Compound	System	Functional	Remark	Result
HfS2 (P-3m1) with N on 5.56% of the S sites (1.7×10²¹ cm⁻³)	bulk layered crystal, periodic array of neutral dopants, at the undoped r2SCAN+rVV10 lattice, no spin-orbit coupling	HSE06 on r²SCAN+rVV10 geometries	not checked against measurements	doped-to-undoped band velocity ratio at the Fermi surface, corrected for supercell band folding 0.91; spectral weight of the unfolded band at the Fermi surface 91 %; nitrogen admixture in the band at the Fermi energy 1.7 %; band weight on replaced host atom (undoped, at FS) 5.1 %
α-phase Ga2O3 (space group R-3c) with 4.17% of the O atoms replaced by Cl (2.6×10²¹ cm⁻³)	periodic array of neutral dopants, at the undoped r2SCAN lattice, no spin-orbit coupling	TASK on r²SCAN geometries	not checked against measurements	doped-to-undoped band velocity ratio at the Fermi surface, corrected for supercell band folding 0.96; spectral weight of the unfolded band at the Fermi surface 94 %; chlorine admixture in the band at the Fermi energy 2.2 %; band weight on replaced host atom (undoped, at FS) 2.0 %
Zn2SnO4 (P4122) with Ce at 1.5×10²¹ cm⁻³ on 6.25% of Zn sites	periodic array of neutral dopants, site beside 4 O, at the undoped r2SCAN lattice, site symmetry 2, no spin-orbit coupling	HSE06 on r²SCAN geometries	not checked against measurements	doped-to-undoped band velocity ratio at the Fermi surface, corrected for supercell band folding 1.02; spectral weight of the unfolded band at the Fermi surface 93 %; cerium admixture in the band at the Fermi energy 1.2 %; band weight on replaced host atom (undoped, at FS) 1.9 %
La-doped In2O3 (Ia-3, 4.8×10²⁰ cm⁻³, 1.56% of In sites substituted)	periodic array of neutral dopants, site beside 6 O, at the undoped r2SCAN lattice, site symmetry 2, no spin-orbit coupling	TASK on r²SCAN geometries	not checked against measurements; another form is close in energy, and other methods may prefer it	folding-corrected conduction band slope dE/dk relative to the undoped band's, at the energy one electron per dopant would fill up to 0.99; spectral weight of the unfolded conduction band at the level corresponding to one electron per dopant 98 %; La character of the CB (at EF for 1 e⁻ per dopant) 0.2 %; percentage contribution of the replaced atom to the undoped conduction band, at the level it would fill to if each dopant gave one electron 0.9 %
fluorine-doped GeO2 in the rutile (P42/mnm) structure (F on 2.08% of O sites, 1.5×10²¹ F atoms per cm³)	periodic array of neutral dopants, at the undoped r2SCAN lattice, no spin-orbit coupling	HSE06 on r²SCAN geometries	not checked against measurements	doped-to-undoped band velocity ratio at the Fermi surface, corrected for supercell band folding 1.02; spectral weight of the unfolded band at the Fermi surface 97 %; fluorine admixture in the band at the Fermi energy 1.0 %; band weight on replaced host atom (undoped, at FS) 0.9 %
4H-SiC (P63mc) doped with 7.6×10²⁰ cm⁻³ Cd (1.56% of the C sublattice)	periodic array of neutral dopants, site beside 4 Si (hexagonal), at the undoped r2SCAN lattice, site symmetry 3m, no spin-orbit coupling	DFT (r2SCAN)	not checked against measurements	doped-to-pristine valence band velocity ratio with band folding removed, at the level reached by one hole per dopant 0.92; spectral weight remaining in the unfolded VB where the Fermi level would lie for one hole per dopant 85 %; Cd orbital weight in the valence band at EF for one hole per dopant 0.3 %; percentage of valence-band character on the replaced atom in the pristine host at the Fermi energy set by one hole per dopant 1.2 %
BP (F-43m) with C on 3.12% of the P sites (1.3×10²¹ cm⁻³)	periodic array of neutral dopants, at the undoped r2SCAN lattice, no spin-orbit coupling	HSE06 on r²SCAN geometries	not checked against measurements	doped-to-undoped band velocity ratio at the Fermi surface, corrected for supercell band folding 1; spectral weight of the unfolded band at the Fermi surface 98 %; carbon admixture in the band at the Fermi energy 2.3 %; band weight on replaced host atom (undoped, at FS) 1.8 %
InAs (F-43m) with Hf on 3.12% of the In sites (5.6×10²⁰ cm⁻³)	periodic array of neutral dopants, at the undoped r2SCAN+rVV10 lattice, no spin-orbit coupling	DFT (r2SCAN)	not checked against measurements; dopant states pin the Fermi level, so the carrier count is an estimate	band velocity relative to the undoped band's (corrected for the array's band folding, conduction band, at the level that 0.5 electrons per dopant would reach) 0.79; spectral weight kept by the unfolded band (conduction band, at the level that 0.5 electrons per dopant would reach) 79 %; share of the band on Hf (conduction band, at the level that 0.5 electrons per dopant would reach) 5.8 %; share of the band on the replaced atom before doping (conduction band, at the level that 0.5 electrons per dopant would reach) 1.9 %
cadmium-doped InAlP2 (P-4m2) containing 6.8×10²⁰ cm⁻³ of substitutional Cd_Al (6.25% of that sublattice)	ordered alloy, periodic array of neutral dopants, at the undoped r2SCAN lattice, no spin-orbit coupling	TASK on r²SCAN geometries	not checked against measurements	doped-to-undoped band velocity ratio at the Fermi surface, corrected for supercell band folding 0.92; spectral weight of the unfolded band at the Fermi surface 71 %; cadmium admixture in the band at the Fermi energy 4.6 %; band weight on replaced host atom (undoped, at FS) 0.3 %
Zn2SnO4 (P4122) with Ce at 3.1×10²¹ cm⁻³ on 25% of Sn sites	periodic array of neutral dopants, at the undoped r2SCAN lattice, no spin-orbit coupling	HSE06 on r²SCAN geometries	not checked against measurements	folding-corrected conduction band slope dE/dk relative to the undoped band's, at the energy one electron per dopant would fill up to 1.04; spectral weight of the unfolded conduction band at the level corresponding to one electron per dopant 78 %; Ce character of the CB (at EF for 1 e⁻ per dopant) 4.4 %; percentage contribution of the replaced atom to the undoped conduction band, at the level it would fill to if each dopant gave one electron 6.1 %
3C-SiC (F-43m) with S on 1.56% of the Si sites (7.6×10²⁰ cm⁻³)	periodic array of neutral dopants, at the undoped r2SCAN lattice, site symmetry -43m, no spin-orbit coupling	DFT (r2SCAN)	not checked against measurements; another form is close in energy, and other methods may prefer it	doped-to-undoped band velocity ratio at the Fermi surface, corrected for supercell band folding 0.94; spectral weight of the unfolded band at the Fermi surface 84 %; sulfur admixture in the band at the Fermi energy 11 %; band weight on replaced host atom (undoped, at FS) 1.1 %
oxygen-doped Si3Ge (P-4m2) containing 7.5×10²⁰ cm⁻³ of substitutional O_Ge (6.25% of that sublattice)	ordered alloy, periodic array of neutral dopants, at the undoped r2SCAN lattice, site symmetry mm2, no spin-orbit coupling	HSE06 on r²SCAN geometries	not checked against measurements	folding-corrected conduction band slope dE/dk relative to the undoped band's, at the energy one electron per dopant would fill up to 0.89; spectral weight of the unfolded conduction band at the level corresponding to one electron per dopant 81 %; O character of the CB (at EF for 1 e⁻ per dopant) 1.6 %; percentage contribution of the replaced atom to the undoped conduction band, at the level it would fill to if each dopant gave one electron 1.7 %
beryllium-doped GaAlAs2 (P-4m2) containing 6.8×10²⁰ cm⁻³ of substitutional Be_Ga (6.25% of that sublattice)	ordered alloy, periodic array of neutral dopants, at the undoped r2SCAN lattice, no spin-orbit coupling	LAK on r²SCAN geometries	not checked against measurements	doped-to-undoped band velocity ratio at the Fermi surface, corrected for supercell band folding 0.99; spectral weight of the unfolded band at the Fermi surface 99 %; beryllium admixture in the band at the Fermi energy 0.9 %; band weight on replaced host atom (undoped, at FS) 0.9 %
cubic SrTiO3 (Pm-3m) with Sn on 3.7% of the Ti sites (6.2×10²⁰ cm⁻³)	periodic array of neutral dopants, at the undoped r2SCAN lattice, no spin-orbit coupling	TASK on r²SCAN geometries	not checked against measurements; forms that distort the whole host were lower	folding-corrected conduction band slope dE/dk relative to the undoped band's, at the energy one electron per dopant would fill up to 1.02; spectral weight of the unfolded conduction band at the level corresponding to one electron per dopant 74 %; Sn character of the CB (at EF for 1 e⁻ per dopant) 0.0 %; percentage contribution of the replaced atom to the undoped conduction band, at the level it would fill to if each dopant gave one electron 3.6 %
GaN (P63mc) with Sn on 2.78% of the N sites (1.2×10²¹ cm⁻³)	periodic array of neutral dopants, at the undoped r2SCAN lattice, no spin-orbit coupling	LAK on r²SCAN geometries	not checked against measurements	doped-to-pristine valence band velocity ratio with band folding removed, at the level reached by one hole per dopant 0.95; spectral weight remaining in the unfolded VB where the Fermi level would lie for one hole per dopant 71 %; Sn orbital weight in the valence band at EF for one hole per dopant 0.3 %; percentage of valence-band character on the replaced atom in the pristine host at the Fermi energy set by one hole per dopant 2.1 %
heavily mercury-doped GaN (P63mc, 2.78% of the gallium replaced, 1.2×10²¹ dopant atoms/cm³)	periodic array of neutral dopants, at the undoped r2SCAN lattice, no spin-orbit coupling	HSE06 on r²SCAN geometries	not checked against measurements	doped-to-pristine valence band velocity ratio with band folding removed, at the level reached by one hole per dopant 0.91; spectral weight remaining in the unfolded VB where the Fermi level would lie for one hole per dopant 69 %; Hg orbital weight in the valence band at EF for one hole per dopant 3.5 %; percentage of valence-band character on the replaced atom in the pristine host at the Fermi energy set by one hole per dopant 0.6 %
F-43m AlSb with [Te_Sb] = 1.1×10²¹ cm⁻³ (6.25% of Sb sites)	periodic array of neutral dopants, at the undoped r2SCAN+rVV10 lattice, no spin-orbit coupling	LAK on r²SCAN geometries	not checked against measurements	doped-to-undoped band velocity ratio at the Fermi surface, corrected for supercell band folding 0.98; spectral weight of the unfolded band at the Fermi surface 93 %; tellurium admixture in the band at the Fermi energy 6.2 %; band weight on replaced host atom (undoped, at FS) 3.5 %
F-43m ZnTe with [Li_Zn] = 1.1×10²¹ cm⁻³ (6.25% of Zn sites)	periodic array of neutral dopants, at the undoped r2SCAN+rVV10 lattice, no spin-orbit coupling	HSE06 on r²SCAN geometries	not checked against measurements	doped-to-undoped band velocity ratio at the Fermi surface, corrected for supercell band folding 0.96; spectral weight of the unfolded band at the Fermi surface 94 %; lithium admixture in the band at the Fermi energy 0.8 %; band weight on replaced host atom (undoped, at FS) 0.9 %
In2O3 (Ia-3) with Re on 3.12% of the In sites (9.5×10²⁰ cm⁻³)	periodic array of neutral dopants, site beside 6 O, at the undoped r2SCAN lattice, site symmetry -3, no spin-orbit coupling	TASK on r²SCAN geometries	not checked against measurements	doped-to-undoped band velocity ratio at the Fermi surface, corrected for supercell band folding 0.97; spectral weight of the unfolded band at the Fermi surface 97 %; rhenium admixture in the band at the Fermi energy 1.8 %; band weight on replaced host atom (undoped, at FS) 1.7 %
R3m-phase InGaZnO4 doped on the Zn site at B/(B + Zn) = 25 at.% (3.1×10²¹ B atoms/cm³)	crystal with Ga and Zn in separate layers, periodic array of neutral dopants, at the undoped r2SCAN lattice, site symmetry m, no spin-orbit coupling	LAK on r²SCAN geometries	not checked against measurements; the host is distorted throughout the cell; another form is close in energy, and other methods may prefer it	doped-to-undoped band velocity ratio at the Fermi surface, corrected for supercell band folding 0.95; spectral weight of the unfolded band at the Fermi surface 86 %; boron admixture in the band at the Fermi energy 0.6 %; band weight on replaced host atom (undoped, at FS) 2.0 %
ZnTe (F-43m) with Al on 3.12% of the Zn sites (5.6×10²⁰ cm⁻³)	periodic array of neutral dopants, at the undoped r2SCAN+rVV10 lattice, no spin-orbit coupling	HSE06 on r²SCAN geometries	not checked against measurements	doped-to-undoped band velocity ratio at the Fermi surface, corrected for supercell band folding 0.99; spectral weight of the unfolded band at the Fermi surface 96 %; aluminum admixture in the band at the Fermi energy 9.8 %; band weight on replaced host atom (undoped, at FS) 1.7 %
heavily scandium-doped GaN (P63mc, 6.25% of the gallium replaced, 2.7×10²¹ dopant atoms/cm³)	periodic array of neutral dopants, at the undoped r2SCAN lattice, no spin-orbit coupling	LAK on r²SCAN geometries	not checked against measurements	folding-corrected conduction band slope dE/dk relative to the undoped band's, at the energy one electron per dopant would fill up to 0.96; spectral weight of the unfolded conduction band at the level corresponding to one electron per dopant 88 %; Sc character of the CB (at EF for 1 e⁻ per dopant) 5.1 %; percentage contribution of the replaced atom to the undoped conduction band, at the level it would fill to if each dopant gave one electron 2.3 %
InSb (F-43m) with Te on 3.12% of the Sb sites (4.5×10²⁰ cm⁻³)	periodic array of neutral dopants, at the undoped r2SCAN+rVV10 lattice, no spin-orbit coupling	HSE06 on r²SCAN geometries	not checked against measurements	doped-to-undoped band velocity ratio at the Fermi surface, corrected for supercell band folding 0.98; spectral weight of the unfolded band at the Fermi surface 97 %; tellurium admixture in the band at the Fermi energy 2.6 %; band weight on replaced host atom (undoped, at FS) 1.5 %
Zn2SnO4 (P4122) with Zr at 3.12% of the Zn positions and a dopant density of 7.7×10^20 cm^-3	periodic array of neutral dopants, site beside 6 O, at the undoped r2SCAN lattice, site symmetry 2, no spin-orbit coupling	TASK on r²SCAN geometries	not checked against measurements; another form is close in energy, and other methods may prefer it	doped-to-undoped band velocity ratio at the Fermi surface, corrected for supercell band folding 0.98; spectral weight of the unfolded band at the Fermi surface 97 %; zirconium admixture in the band at the Fermi energy 0.8 %; band weight on replaced host atom (undoped, at FS) 0.5 %